With LAK on r²SCAN geometries, we obtain for an O atom (bonded to 4 In; 2.88 Å from the defect) at an O vacancy holding two H (charge +2; as one H on metal and a hydroxyl; the missing O was bonded to 1 In and 2 Ga; nearest metals In at 1.8 Å, Ga at 1.8 Å, Ga at 2.7 Å, Ga at 2.9 Å and Ga at 3.5 Å) in amorphous indium-gallium oxide (3:1 In:Ga) (remark: such values missed their lab check; a learned potential made the glass) a ¹⁷O C_Q of 2.28 MHz.

With transition-state theory on rev-vdW-DF2//r²SCAN+rVV10, we obtain for the reaction Mo(NMe2)4 → C8H23MoN4* + H* (by C-H scission; Mo(NMe2)4 = tetrakis(dimethylamido)molybdenum) at a full inhibitor layer of aniline (bound by aniline → C6H6N* + ½ H2; 2.0 per nm²) on W(110) (clean surface) (in-plane cell area 1.48 nm², pressure of the gas 10 Pa) (remark: not checked against measurements; an unconfirmed saddle; assumes that the H is carried off; with estimated vibrations) a log10 of the net turnover frequency in s⁻¹ at 150 °C, neglecting competing reactions of -3.3, a log10 of the net turnover frequency in s⁻¹ at 250 °C, neglecting competing reactions of -3.9 and a log10 of the net turnover frequency in s⁻¹ at 350 °C, neglecting competing reactions of -4.2.

With HISS, we obtain for an As dangling bond (backed by two Ga and one In) with added F near the interface of Al2O3 on In0.5Ga0.5As(110) (1.0 Å into the In0.5Ga0.5As from interface 2, the lower (110) face of In0.5Ga0.5As against Al2O3) (remark: one site in one model; a metastable level in HSE06; a lower structure may be missing; the passivant doesn't stay bonded at the defect; the defect moves or rebonds away from this site; its depth differs with its charge; the same calculation in HSE06 missed its lab check) an energy of the -1/-2 transition level relative to the valence-band edge of In0.5Ga0.5As of 0.36 eV.

With B2GP-PLYP-D3(BJ)//ωB97X-D3(BJ), we obtain for the gas-phase ion-pair formation e⁻ + SiI(NMe2)2 → SiI(NMe2)⁺ + NMe2⁻ + e⁻ (remark: not checked against measurements) a thermodynamic threshold (T = 0 K) of 9.70 eV.

Calculations on the reaction CCC* → C2* + C* on Si-terminated PtSi(011) (axes b < a < c) with optB88-vdW//rev-vdW-DF2 (remark: not checked against measurements; the surface itself rearranges) yield an energy change of the surface reaction, each species adsorbed on its own of 1.88 eV.

With optB88-vdW//rev-vdW-DF2, we obtain for CHCCHCCHCHO on the (0001) surface of ruthenium (remark: the same calculation in rev-vdW-DF2 missed its lab check) an E_ads (negative if bound) of -5.99 eV and a ΔEf (vs. CH4(g), H2O(g), H2(g)) of 5.45 eV.

Calculations on orthorhombic Ni3Ta (structure optimized with r2SCAN, axes chosen so that b > c > a) with HSE06 + Boltzmann transport with a constant relaxation time (remark: the same calculation in r2SCAN missed its lab check on Hall coefficients for a constant mean free path; so anisotropic that a polycrystal's value can lie far from the mean) yield an ordinary RH at 295 K (H ∥ a, low-field limit, negative if electron-like) of 5.80 ×10⁻¹⁰ m³/C, a low-field Hall coefficient R0 for H ∥ b at T = 295 K of 1.40 ×10⁻¹⁰ m³/C, a 295 K low-field ordinary Hall coefficient (B along c, electrons negative, holes positive) of 1.79 ×10⁻¹⁰ m³/C and an orientationally averaged weak-field ordinary Hall coefficient at 295 K of 3.00 ×10⁻¹⁰ m³/C.

Calculations on a free-standing (001) film of 2 cation layers cut from tetragonal (P42/nmc) HfO2 (indexed on a 3.6 × 3.6 × 5.2 Å cell, bare, held to its symmetry) with one-shot HSE06 on r²SCAN+rVV10 orbitals and geometries (remark: not checked against measurements; keeps its phase only while its symmetry is held) yield an E_surf (mean of both faces) of 1.22 J m⁻² and an energy with respect to the bulk monoclinic (P21/c) phase of 1124.6 meV per cation.